r2SCAN gives Al7Cu2Zr3 (R-3m) an elastic constant (C11) of 241 GPa, an elastic constant (C12) of 58.8 GPa, an elastic constant (C13) of 69.1 GPa, an elastic constant (C33) of 252 GPa, an elastic constant (C44) of 92.4 GPa and an elastic constant (C14) of -0.4 GPa.

r2SCAN+rVV10 predicts that La8GeP5 (I-4) has an elastic constant (C11) of 127 GPa, an elastic constant (C12) of 34.8 GPa, an elastic constant (C13) of 41.3 GPa, an elastic constant (C33) of 130 GPa, an elastic constant (C44) of 30.0 GPa and an elastic constant (C66) of 28.4 GPa.

r2SCAN gives Ba4SrPt (Cmcm) (remark: elastically unstable) an elastic constant (C11) of 23.4 GPa, an elastic constant (C12) of 10.9 GPa, an elastic constant (C13) of 6.7 GPa, an elastic constant (C22) of 23.2 GPa, an elastic constant (C23) of 5.3 GPa and an elastic constant (C33) of 25.5 GPa.

r2SCAN+U+rVV10 predicts that Mn2CoO6 (C2/m) has an elastic constant (C11) of 57.2 GPa, an elastic constant (C12) of 37.1 GPa, an elastic constant (C13) of 73.6 GPa, an elastic constant (C22) of 368 GPa, an elastic constant (C23) of 57.2 GPa and an elastic constant (C33) of 235 GPa.

r2SCAN gives Ruddlesden–Popper Ti2Nd2O5S2 an elastic constant (C11) of 254 GPa, an elastic constant (C12) of 92.6 GPa, an elastic constant (C13) of 96.6 GPa, an elastic constant (C33) of 166 GPa, an elastic constant (C44) of 45.6 GPa and an elastic constant (C66) of 116 GPa.

r2SCAN gives La2YSbO7 (Imma) an elastic constant (C11) of 240 GPa, an elastic constant (C12) of 93.7 GPa, an elastic constant (C13) of 97.0 GPa, an elastic constant (C22) of 296 GPa, an elastic constant (C23) of 123 GPa and an elastic constant (C33) of 251 GPa.

r2SCAN gives Zn8Mg3Y3 (Immm) an elastic constant (C44) of 48.0 GPa, an elastic constant (C55) of 39.1 GPa and an elastic constant (C66) of 57.1 GPa.

r2SCAN gives MoZrB3 (Cmcm) an elastic constant (C44) of 230 GPa, an elastic constant (C55) of 246 GPa and an elastic constant (C66) of 248 GPa.

r2SCAN gives L12 GaFe3 (Pm-3m) an elastic constant (C11) of 199 GPa, an elastic constant (C12) of 162 GPa and an elastic constant (C44) of 131 GPa.

r2SCAN predicts that Zn3K2O4 (C2/c) has an elastic constant (C46) of 7.7 GPa.

r2SCAN gives BiAgPd4 (C2/m) an elastic constant (C44) of 54.8 GPa, an elastic constant (C55) of 28.2 GPa, an elastic constant (C66) of 40.3 GPa, an elastic constant (C15) of 15.3 GPa, an elastic constant (C25) of 7.5 GPa and an elastic constant (C35) of -13.5 GPa.

r2SCAN+U gives VSr2O4 (P21/c) an elastic constant (C44) of 33.7 GPa, an elastic constant (C55) of 39.7 GPa, an elastic constant (C66) of 39.4 GPa, an elastic constant (C15) of -10.2 GPa, an elastic constant (C25) of -1.0 GPa and an elastic constant (C35) of 2.7 GPa.